Computed values

substitutional carbon at the Hf site in the 180° polarization domain wall lying on (010) in Pca2_1 Hf0.5Zr0.5O2, with the tetragonal pattern reversed and the polar layers in register, which is locally Pbca, cations ordered in planes that alternate along c, charge 0, defect at (0, 0, 0) of the non-polar parent's cell, one defect per 53 Å² of wall, wall moving with oxygen crossing the cation plane
functional: HSE06 on r²SCAN+rVV10 geometries
remark: not checked against measurements
activation energy of the single wall step that crosses the defect, taken in the easier direction: 2.901 eV
energy barrier for the domain wall to step through the defect in the harder direction: 2.901 eV
highest overall energy barrier for domain-wall motion past the defect in the easier direction: 2.936 eV
largest overall uphill energy for the domain wall to get past the defect, harder of the two directions: 2.941 eV
activation energy for motion of an equal area of pristine domain wall: 0.849 eV

substitutional germanium at the Zr site in the 180° polarization domain wall lying on (010) in Pca2_1 ZrO2, with the tetragonal pattern reversed and the polar layers in register, which is locally Pbca, charge 0, defect at (0, 0, 0) of the non-polar parent's cell, one defect per 54 Å² of wall, wall moving with oxygen crossing the cation plane
functional: r²SCAN+rVV10
remark: not checked against measurements
activation energy of the single wall step that crosses the defect, taken in the easier direction: 0.449 eV
energy barrier for the domain wall to step through the defect in the harder direction: 0.838 eV
highest overall energy barrier for domain-wall motion past the defect in the easier direction: 1.062 eV
largest overall uphill energy for the domain wall to get past the defect, harder of the two directions: 1.062 eV
activation energy for motion of an equal area of pristine domain wall: 0.656 eV

C in place of N at the 180° domain wall on (10-10) in wurtzite AlN, the zigzag inversion boundary IDB*, charge -1, one defect per 185 Å² of wall, wall moving held flat
functional: r²SCAN+rVV10
remark: not checked against measurements; uncorrected for its images' field, which can attract the wall
activation energy of the single wall step that crosses the defect, taken in the easier direction: 5.689 eV
energy barrier for the domain wall to step through the defect in the harder direction: 5.778 eV
highest overall energy barrier for domain-wall motion past the defect in the easier direction: 6.067 eV
largest overall uphill energy for the domain wall to get past the defect, harder of the two directions: 6.089 eV

substitutional fluorine at the O site in the 180° polarization domain wall lying on (010) in Pca2_1 Hf0.5Zr0.5O2, with the tetragonal pattern reversed and the polar layers in register, which is locally Pbca, cations ordered in planes that alternate along c, charge +1, defect at (0.25, 0.75, 0.25) of the non-polar parent's cell, 3-fold O site, one defect per 53 Å² of wall, wall moving with oxygen crossing the cation plane
functional: r²SCAN+rVV10
remark: not checked against measurements; uncorrected for its images' field, which can attract the wall
activation energy of the single wall step that crosses the defect, taken in the easier direction: 0.774 eV
energy barrier for the domain wall to step through the defect in the harder direction: 0.845 eV
highest overall energy barrier for domain-wall motion past the defect in the easier direction: 0.848 eV
largest overall uphill energy for the domain wall to get past the defect, harder of the two directions: 0.852 eV

Mg_Al substitutional defect at the 180° DW on (21-30) in wz-AlN, an IDB* with a kink every 2½ cells, whose step moves those kinks, at +2% biaxial strain across the polar axis, charge -1, one defect per 82 Å² of wall
functional: r²SCAN on r²SCAN+rVV10 geometries
remark: not checked against measurements; uncorrected for its images' field, which can attract the wall
activation energy of the single wall step that crosses the defect, taken in the easier direction: 0.723 eV
energy barrier for the domain wall to step through the defect in the harder direction: 0.728 eV
highest overall energy barrier for domain-wall motion past the defect in the easier direction: 0.937 eV
largest overall uphill energy for the domain wall to get past the defect, harder of the two directions: 1.008 eV

missing O atom at the 180° domain boundary on (100) in tetragonal PbTiO3, with a and b clamped to SrTiO3, charge +2, defect at (0.5, 0.5, 0) of the non-polar parent's cell, one defect per 65 Å² of wall, wall moving held flat
functional: LDA on r²SCAN+rVV10 geometries
remark: not checked against measurements; the defect partly reverses its neighbours; uncorrected for its images' field, which can attract the wall; may not be converged with the cell's length
activation energy of the single wall step that crosses the defect, taken in the easier direction: 0.229 eV
energy barrier for the domain wall to step through the defect in the harder direction: 0.229 eV
highest overall energy barrier for domain-wall motion past the defect in the easier direction: 0.612 eV
largest overall uphill energy for the domain wall to get past the defect, harder of the two directions: 0.613 eV

Cr_Ga substitutional defect at the 180° DW on (10-10) in wz-GaN, the zigzag inversion boundary IDB*, charge 0, one defect per 99 Å² of wall, wall moving held flat
functional: r²SCAN on r²SCAN+rVV10 geometries
remark: not checked against measurements
activation energy of the single wall step that crosses the defect, taken in the easier direction: 3.033 eV
energy barrier for the domain wall to step through the defect in the harder direction: 3.274 eV
highest overall energy barrier for domain-wall motion past the defect in the easier direction: 3.681 eV
largest overall uphill energy for the domain wall to get past the defect, harder of the two directions: 3.691 eV
activation energy for motion of an equal area of pristine domain wall: 3.418 eV

Y_Al substitutional defect at the 180° DW on (10-10) in wz-AlN, the zigzag inversion boundary IDB*, at +4% biaxial strain across the polar axis, charge 0, one defect per 94 Å² of wall, wall moving held flat
functional: r²SCAN+rVV10
remark: not checked against measurements
activation energy of the single wall step that crosses the defect, taken in the easier direction: 1.978 eV
energy barrier for the domain wall to step through the defect in the harder direction: 2.202 eV
highest overall energy barrier for domain-wall motion past the defect in the easier direction: 2.202 eV
largest overall uphill energy for the domain wall to get past the defect, harder of the two directions: 2.211 eV
activation energy for motion of an equal area of pristine domain wall: 2.007 eV

O vacancy at the 180° domain wall on (010) in polar orthorhombic (Pca2₁) HfO2, with the tetragonal pattern reversed and the polar layers in register, which is locally Pbca, at +1% biaxial strain across the polar axis, charge 0, defect at (0.25, 0.75, 0.25) of the non-polar parent's cell, 3-fold O site, one defect per 53 Å² of wall, wall moving with oxygen crossing the cation plane
functional: LDA on r²SCAN+rVV10 geometries
remark: not checked against measurements
activation energy of the single wall step that crosses the defect, taken in the easier direction: 0.756 eV
energy barrier for the domain wall to step through the defect in the harder direction: 0.808 eV
highest overall energy barrier for domain-wall motion past the defect in the easier direction: 0.886 eV
largest overall uphill energy for the domain wall to get past the defect, harder of the two directions: 0.901 eV
activation energy for motion of an equal area of pristine domain wall: 0.855 eV

H⁺ bound to O at the 180° (010) domain wall in orthorhombic Pca2_1 HfO2, with the tetragonal pattern reversed and the polar layers in register, which is locally Pbca, charge +1, defect at (0.25, 0.75, 0.25) of the non-polar parent's cell, 3-fold O site, one defect per 53 Å² of wall, wall moving with oxygen crossing the cation plane
functional: r²SCAN on r²SCAN+rVV10 geometries
remark: not checked against measurements; uncorrected for its images' field, which can attract the wall
activation energy of the single wall step that crosses the defect, taken in the easier direction: 0.821 eV
energy barrier for the domain wall to step through the defect in the harder direction: 0.867 eV
highest overall energy barrier for domain-wall motion past the defect in the easier direction: 0.964 eV
largest overall uphill energy for the domain wall to get past the defect, harder of the two directions: 0.981 eV

Zr substituting for Ti at the 180° domain wall on (110) in tetragonal PbTiO3, with a and b clamped to SrTiO3, charge 0, defect at (0.5, 0.5, 0.5) of the non-polar parent's cell, one defect per 91 Å² of wall
functional: HSE06 on r²SCAN+rVV10 geometries
remark: not checked against measurements; may not be converged with the cell's length
activation energy of the single wall step that crosses the defect, taken in the easier direction: 0.152 eV
energy barrier for the domain wall to step through the defect in the harder direction: 0.153 eV
highest overall energy barrier for domain-wall motion past the defect in the easier direction: 0.537 eV
largest overall uphill energy for the domain wall to get past the defect, harder of the two directions: 0.537 eV
activation energy for motion of an equal area of pristine domain wall: 0.432 eV

substitutional tantalum at the Hf site in the 180° polarization domain wall lying on (100) in Pca2_1 Hf0.5Zr0.5O2, with the tetragonal pattern reversed and the polar layers in register, cations ordered in planes that alternate along c, charge +1, defect at (0, 0, 0) of the non-polar parent's cell, one defect per 51 Å² of wall, wall moving with oxygen crossing the cation plane
functional: PBEsol on r²SCAN+rVV10 geometries
remark: not checked against measurements; uncorrected for its images' field, which can attract the wall
activation energy of the single wall step that crosses the defect, taken in the easier direction: 0.149 eV
energy barrier for the domain wall to step through the defect in the harder direction: 0.222 eV
highest overall energy barrier for domain-wall motion past the defect in the easier direction: 0.198 eV
largest overall uphill energy for the domain wall to get past the defect, harder of the two directions: 0.222 eV

La_Hf–V_O pair at the 180° domain wall lying in the (010) plane of the polar o-phase (Pca2₁) of HfO2, with the tetragonal pattern reversed and the polar layers in register, which is locally Pbca, charge +1, defect at (0, 0, 0) and (-0.25, -0.25, 0.25) of the non-polar parent's cell, 3-fold O site, one defect per 53 Å² of wall, wall moving with oxygen crossing the cation plane
functional: PBEsol on r²SCAN+rVV10 geometries
remark: not checked against measurements; uncorrected for its images' field, which can attract the wall
activation energy of the single wall step that crosses the defect, taken in the easier direction: 0.557 eV
energy barrier for the domain wall to step through the defect in the harder direction: 0.577 eV
highest overall energy barrier for domain-wall motion past the defect in the easier direction: 1.024 eV
largest overall uphill energy for the domain wall to get past the defect, harder of the two directions: 1.024 eV

Be_Ga substitutional defect at the 180° DW on (10-10) in wz-GaN, the zigzag inversion boundary IDB*, charge -1, one defect per 99 Å² of wall, wall moving held flat
functional: LDA on r²SCAN+rVV10 geometries
remark: not checked against measurements; uncorrected for its images' field, which can attract the wall
activation energy of the single wall step that crosses the defect, taken in the easier direction: 3.269 eV
energy barrier for the domain wall to step through the defect in the harder direction: 3.392 eV
highest overall energy barrier for domain-wall motion past the defect in the easier direction: 3.597 eV
largest overall uphill energy for the domain wall to get past the defect, harder of the two directions: 3.597 eV

Ta substituting for Nb at a (11-20)-oriented 180° domain wall in R3c LiNbO3, the Y wall, charge 0, defect at (0.5, 0.5, 0.5) of the non-polar parent's rhombohedral cell, one defect per 82 Å² of wall
functional: r²SCAN+rVV10
remark: not checked against measurements
activation energy of the single wall step that crosses the defect, taken in the easier direction: 0.174 eV
energy barrier for the domain wall to step through the defect in the harder direction: 0.174 eV
highest overall energy barrier for domain-wall motion past the defect in the easier direction: 0.257 eV
largest overall uphill energy for the domain wall to get past the defect, harder of the two directions: 0.257 eV
activation energy for motion of an equal area of pristine domain wall: 0.212 eV

Be_Zn substitutional defect at the 180° DW on (21-30) in wz-ZnO, an IDB* with a kink every 2½ cells, whose step moves those kinks, charge 0, one defect per 89 Å² of wall
functional: PBEsol on r²SCAN+rVV10 geometries
remark: not checked against measurements
activation energy of the single wall step that crosses the defect, taken in the easier direction: 0.673 eV
energy barrier for the domain wall to step through the defect in the harder direction: 0.674 eV
highest overall energy barrier for domain-wall motion past the defect in the easier direction: 0.673 eV
largest overall uphill energy for the domain wall to get past the defect, harder of the two directions: 0.686 eV
activation energy for motion of an equal area of pristine domain wall: 0.482 eV